Computed values

We ran DFT (r2SCAN) on RbNaZn₂Se₃ (space group Pccn) (ISPIN = 1) and found that its calculated min. direct gap is 2.47 eV.